We ran derived from HSE06 and from an estimate of the branch point (r2SCAN+rVV10) on cinnabar HgTe and found that its shifted height of the branch point above the conduction-band bottom is -0.76 eV.

We ran derived from HSE06 and from an estimate of the branch point (r2SCAN+rVV10) on ordered Mg0.5Hg0.5Te in I-42d and found that its shifted height of the branch point above the conduction-band bottom is -0.47 eV.